{"formula": "SiC", "sg": "F-43m", "case": "under uniaxial compression along [100], all other stress components relaxed", "xc": "DFT (r2SCAN)", "Si-C bond length (most elongated or least shortened bond) under a compressive strain of 22% [Å]": 1.861, "Si-C bond length (most elongated or least shortened bond) under a compressive strain of 24% [Å]": 1.862, "Si-C bond length (most elongated or least shortened bond) under a compressive strain of 26% [Å]": 1.866, "Si-C bond length (most elongated or least shortened bond) under a compressive strain of 28% [Å]": 1.871, "Si-C bond length (most elongated or least shortened bond) under a compressive strain of 30% [Å]": 1.874}